Calculated properties

According to r2SCAN+rVV10, the etch step NF3(g) → F (on 1 Ga) + NF2 (on 1 Sb) (NF3 breaking its N-F bond) on unpassivated GaSb(110) surface (simulation box with 1.58 nm² in-plane area) (remark: its k-points omit Γ, so the gap may be too wide) has a theoretical electronic band gap of the thin slab prior to the step, with surface states included of 1.33 eV, a theoretical HOMO–LUMO gap of the thin slab at the transition state, including surface states of 0.91 eV and a theoretical E_gap (thin slab, incl. surface states, products adsorbed) of 1.23 eV.